Computed values

GGA-PBEsol run on Fe3CoPt4 (P4/mmm, #123), (110)-oriented surface, 9.5 Å thick film finished: average DOS within approximately ±0.2 eV of the Fermi level = 0.953 states/eV per atom, degree of spin polarisation around EF = -56.22 %, largest atomic spin magnetic moment = 3.138 μB
r²SCAN run on TiTa4W5 (P4/mmm, #123) finished: average DOS within approximately ±0.2 eV of the Fermi level = 0.896 states/eV per atom
HSE06 run on MnPt2Al (P4/mmm, #123), (110)-oriented surface, 8.0 Å thick film (remark: not the ground state; doubtful) finished: average DOS within approximately ±0.2 eV of the Fermi level = 0.346 states/eV per atom
r2SCAN+SOC run on CaY2Au3 (P4/mmm), (101) surface, 10.1 Å film finished: average DOS within approximately ±0.2 eV of the Fermi level = 0.712 states/eV per atom
HSE06 run on Ta5Nb2, (101) film, about 10 Å thick ({710} on the underlying cubic axes) finished: average DOS within approximately ±0.2 eV of the Fermi level = 0.785 states/eV per atom
r²SCAN run on IrRh2In4, (10-11)-oriented film, ~8 Å thick, indexed on the ordered crystal's axes, outermost In replaced by Ga finished: average DOS within approximately ±0.2 eV of the Fermi level = 0.488 states/eV per atom
HSE06 run on TiPd (P21/m), (010) surface, 9.0 Å film finished: average DOS within approximately ±0.2 eV of the Fermi level = 0.826 states/eV per atom
HSE06 run on La6PAs5 (C2/m, #12), (010)-oriented surface, 19.4 Å thick film finished: average DOS within approximately ±0.2 eV of the Fermi level = 0.092 states/eV per atom